DFT results

Calculations on Ca5Ga2As6 (Pbam) with r²SCAN+SOC (remark: The undoped crystal's own electrons and holes change the coefficient by 10 μV/K or more up to 10¹⁹ per cm³ at 600 K and up to 10²⁰ at 900 K, and the second set's often at heavier doping and lower temperature too. Those values, of which some even have their sign reversed, hang on the gap, and on giving electrons and holes the same relaxation time. r2SCAN usually makes a gap too narrow. HSE06 gives these bands a gap of 0.69 eV) yield a S (undoped, τ ∝ 1/DOS, 300 K) of -487 μV K⁻¹, a S (undoped, τ ∝ 1/DOS, 600 K) of -226 μV K⁻¹ and a S (undoped, τ ∝ 1/DOS, 900 K) of -128 μV K⁻¹. Calculations on copper germanate (CuGeO3) (C2/m, #12) (at a temperature of 600 K) with r²SCAN+rVV10 yield a heat-carrier mean free path (median) of 14 nm, a thermal-conductivity-weighted median phonon group velocity of 2.8 km s⁻¹ and a median τph (heat carriers) of 4.7 ps. With HSE06+SOC, we obtain for CB electrons in F7GeSc (P2_1/m, #11) a S at carrier concentration 1e+18 cm⁻³ and T = 900 K of -733 μV K⁻¹, a S at carrier concentration 1e+19 cm⁻³ and T = 900 K of -535 μV K⁻¹, a S at carrier concentration 1e+20 cm⁻³ and T = 900 K of -337 μV K⁻¹ and a S at carrier concentration 1e+21 cm⁻³ and T = 900 K of -148 μV K⁻¹. With r2SCAN meta-GGA, we obtain for Ba4In6O13 (Iba2, #45) a per-axis rms displacement of Ba atoms from equilibrium at 298 K of 0.087 Å, a per-axis rms displacement of In atoms from equilibrium at 298 K of 0.075 Å and a per-axis rms displacement of O atoms from equilibrium at 298 K of 0.101 Å. Calculations on Nb3O24P6Sn (R3, #146) with PBEsol+U (remark: has imaginary modes; without LO-TO splitting) yield a top zone-centre optical mode of 1220 cm⁻¹. With r²SCAN+rVV10, we obtain for palladium thiophosphate (Pd3P2S8) (P-3m1, #164) (at a temperature of 300 K) a wavenumber below which vibrational modes carry 50% of the heat current of 34 cm⁻¹ and a wavenumber below which vibrational modes carry 90% of the heat current of 207 cm⁻¹. With r²SCAN+rVV10, we obtain for Cu2MoS4 (P-42m) (at 600 K) a κL of 3.4 W m-1 K-1, a κ_lat without phonon-isotope scattering of 3.4 W m-1 K-1, a lattice thermal conductivity including grain-boundary scattering (100 nm grains) of 2.7 W m-1 K-1, a thermal diffusivity of the lattice of 1.8 mm²/s, a constant-volume volumetric heat capacity ρc_v of 1.89 MJ/(m³ K) and an anharmonic phonon linewidth as a percentage of phonon frequency (weighted by heat capacity) of 3.4. With r2SCAN meta-GGA, we obtain for wurtz-stannite Ag2CdGeS4 (remark: signs depend on the cell's orientation) a Pockels tensor component r33 (electronic part) of -2.80 pm/V, a Pockels tensor component r23 (electronic part) of 1.01 pm/V, a Pockels tensor component r42 (electronic part) of 0.98 pm/V, a Pockels tensor component r51 (electronic part) of 0.09 pm/V and a Pockels tensor component r13 (electronic part) of 0.09 pm/V. Calculations on alpha-CrF4 (P42/mnm) with r²SCAN+U+rVV10 (remark: without LO-TO splitting) yield a top zone-centre optical mode of 823 cm⁻¹. Calculations on dicopper trioxide (Cu2O3) (R-3c, #167) (at a temperature of 300 K) with r2SCAN meta-GGA yield a third- to second-order force ratio F3/F2 in percent at classical thermal displacements of 15, a percentage contribution of four-phonon processes to the scattering of heat-carrying phonons of 2 and a percentage of κ_lat carried by phonon coherences of 1. With r2SCAN meta-GGA, we obtain for t-hafnia an average phonon frequency of the Hf atoms of 150 cm⁻¹ and an average phonon frequency of the O atoms of 462 cm⁻¹. Calculations on Nb5Sb4 (I4/m, #87) with r2SCAN meta-GGA yield a temperature coefficient of resistance (TCR) at 300 K of 0.36 % per K, a volume resistivity at 77 K of 8.2 μΩ·cm, a lowest 8 nm nanowire resistivity among the three axes at 300 K of 61 μΩ·cm, a current-weighted electron mean free path at 300 K of 5.1 nm, a Drude relaxation time at 300 K of 12 fs and an electronic thermal conductivity from the Wiedemann–Franz law at 300 K of 14 W m-1 K-1. Calculations on O13P2Te4 (P2_1/c, #14) with r²SCAN+rVV10 and r²SCAN yield a frequency of the strongest IR mode of 847 cm⁻¹, an integrated intensity of the strongest infrared absorption band of 1176 km/mol, a total integrated IR intensity of 20718 km/mol and a frequency of the highest polar LO mode of 1192 cm⁻¹. Calculations on FeLaO6SnSr (Pc, #7) with r²SCAN+U and HSE06 (remark: signs depend on the cell's orientation) yield a piezoelectric stress constant (e11) of -0.36 C/m², a piezoelectric stress constant (e12) of -0.14 C/m², a piezoelectric stress constant (e13) of 0.10 C/m², a piezoelectric stress constant (e15) of -0.11 C/m², a piezoelectric stress constant (e24) of 0.11 C/m² and a piezoelectric stress constant (e26) of -0.07 C/m². Calculations on holes in Sr2Ca2Bi2O (I4/mmm) with HSE06+SOC yield a S at carrier concentration 1e+18 cm⁻³ and T = 600 K of 476 μV K⁻¹, a S at carrier concentration 1e+19 cm⁻³ and T = 600 K of 285 μV K⁻¹ and a S at carrier concentration 1e+20 cm⁻³ and T = 600 K of 124 μV K⁻¹. Calculations on AgAl4GaS8 (P-42m, #111) with r2SCAN meta-GGA (remark: signs depend on the cell's orientation) yield a lattice-mediated part of the Pockels coefficient r63 of 0.30 pm/V and a lattice-mediated part of the Pockels coefficient r41 of 0.29 pm/V.